First-principles data

According to r2SCAN, TiIrGe (P6_3/mmc, no. 194) has a lattice parameter along the a axis of 4.337 Å and a lattice parameter c of 5.458 Å.
At the vdW-DF3-opt1 level, TiTaCo2Al4 (P4mm) shows a N(E) within ~0.4 eV of E_F of 0.723 states/eV per atom.
At the r²SCAN+SOC level, Y2ScZn(1 1 0) (P4mm, no. 99) (film thickness 12.1 Å) (remark: doubtful: it includes the strain energy of another functional's geometry) shows a surface energy of 1.09 J m⁻².
At the r²SCAN+D3(BJ) level, substitutional Fe on the In site (Fe_In) in β-indium monoselenide (P6_3/mmc, no. 194) (1 out of 16) shows a total magnetization of the cell of 5 μB and a largest local magnetic moment (spin contribution) of 3.658 μB.
According to HSE06, substitutional Eu on the La site (Eu_La) in double perovskite MgLa2TiO6 (1 out of 8) (remark: doubtful) has a theoretical maximum bandgap in the neighbourhood of the Fermi energy of 2.912 eV.
According to PBEsol, a (110) film of Ti3TaNb (about 10 Å thick (on the ordered crystal's own axes), with Sc for the outermost Nb) has a theoretical bandgap of 0.00 eV.
According to PBEsol+D3(BJ), substitutional Te on the Se site (Te_Se) (site 2 of 2) in RbSe (P31m, no. 157) (1 out of 18) (remark: doubtful: it includes the strain energy of another functional's geometry) has a ΔE_sub of 0.42 eV.
According to MACE-MPA-0 (machine-learned potential), BeHgZn2S4(11-20) (R3m, no. 160) (film thickness 3.8 Å) has a surface energy of 0.20 J m⁻².